Simulation summary

1. gas-phase reaction PMe2(SH) → PMe2 + SH: PBE0-D3(BJ) P-S bond length to the leaving ligand in the reactant 2.125 Å, sum of Wiberg-Mayer bond orders to the leaving ligand 0.97, relaxed force constant of the bond that breaks 224 N/m, QTAIM charge of the leaving ligand in the reactant -0.41 e, electronic bond dissociation energy without fragment relaxation 303 kJ/mol
2. gas-phase reaction PCl2(SMe) → PCl2 + SMe: PBE0-D3(BJ) P-S bond length to the leaving ligand in the reactant 2.079 Å, sum of Wiberg-Mayer bond orders to the leaving ligand 1.07, relaxed force constant of the bond that breaks 226 N/m, QTAIM charge of the leaving ligand in the reactant -0.26 e, electronic bond dissociation energy without fragment relaxation 270 kJ/mol